Computed values

- beta-Si₃N₄, Ir(Si), 1/18 substitution: r2SCAN+SOC net spin magnetisation per cell 0.930 Bohr magnetons, maximum site-projected spin moment 0.521 Bohr magnetons, largest single-atom μ_orb (magnitude) 0.021 Bohr magnetons